{"compound": "monoclinic TlSrBr3", "space_group": "P21/m, no. 11", "method": "r2SCAN+rVV10 shifted to the HSE06 gap", "E_onset (direct absorption, α = 1/μm) [eV]": 4.74, "calculated absorption onset energy minus bandgap [eV]": 0.34, "E_onset (direct absorption, α = 10/μm) [eV]": 5.14, "absorption coefficient at 589 nm from direct transitions [per μm]": 0.00, "maximum theoretical PV efficiency for a 0.5-micrometer-thick absorber (direct absorption only) [%]": 0.0}